Simulation summary

LiLa2VO6 (#2) by DFT (r2SCAN) → average energy of the polar longitudinal-optic modes 55 meV